PET-MAD-S 1.6+D3(BJ) (machine-learned potential) gives C₇H₉N (No. 15) (at 1.5 GPa) (remark: without LO-TO splitting) a highest phonon wavenumber at q = 0 (without LO–TO splitting) of 3157 cm⁻¹.

DFT-PBEsol gives Be₂Cd₃Se₅ (No. 44) (remark: without LO-TO splitting) a highest phonon wavenumber at q = 0 (without LO–TO splitting) of 498 cm⁻¹.

PET-OMAD-S (machine-learned potential) predicts that Al₄GaBSb₆ (No. 156) (remark: without LO-TO splitting) has a highest phonon wavenumber at q = 0 (without LO–TO splitting) of 539 cm⁻¹.

DFT-r2SCAN gives AgC₅N₆H₃ (No. 14) (-1.2% uniaxial strain along [001]) (remark: without LO-TO splitting) a highest phonon wavenumber at q = 0 (without LO–TO splitting) of 3196 cm⁻¹.

MACE-MPA-0 (machine-learned potential) gives ZnIr₃Mn₂ (No. 123) (remark: not the ground state; without LO-TO splitting) a highest phonon wavenumber at q = 0 (without LO–TO splitting) of 258 cm⁻¹.

DFT-PBEsol predicts that La₂SrTe₂F₄ (No. 139) (remark: without LO-TO splitting) has a highest phonon wavenumber at q = 0 (without LO–TO splitting) of 356 cm⁻¹.

DFT-PBEsol predicts that a 2D sheet of B₂NP (on the lattice of B2NAs) (remark: without LO-TO splitting) has a highest phonon wavenumber at q = 0 (without LO–TO splitting) of 1152 cm⁻¹.

EAM (force field) gives NiTa₃W₂ (No. 123) (remark: without LO-TO splitting) a highest phonon wavenumber at q = 0 (without LO–TO splitting) of 205 cm⁻¹.

Stillinger-Weber (force field) gives Zn₅CdS₅Se (No. 156) (remark: without LO-TO splitting) a highest phonon wavenumber at q = 0 (without LO–TO splitting) of 460 cm⁻¹.

DFT-PBEsol gives CoMn₅ (No. 189) (remark: without LO-TO splitting) a highest phonon wavenumber at q = 0 (without LO–TO splitting) of 298 cm⁻¹.

DFT-PBEsol gives Sc₄NO₃ (No. 221) (remark: without LO-TO splitting) a highest phonon wavenumber at q = 0 (without LO–TO splitting) of 498 cm⁻¹.

PET-OMat-S (machine-learned potential) predicts that Al₆CuCo (No. 187) (remark: without LO-TO splitting) has a highest phonon wavenumber at q = 0 (without LO–TO splitting) of 370 cm⁻¹.